DFT results

| compound | case | functional | remark | C-La distance in the product between the atoms that were meant to bond [Å] |
|---|---|---|---|---|
| (0001)-oriented LaF₃ surface | ligand transfer F* + AlCl(CH3)2 → CH3* + AlFCl(CH3), which hands CH3 to a top La atom (originally bonded to 9 F; already with 2 CH3 in place of as many F), 1.33 nm² cell | r²SCAN+rVV10 | the ligand ends on another atom | 3.73 |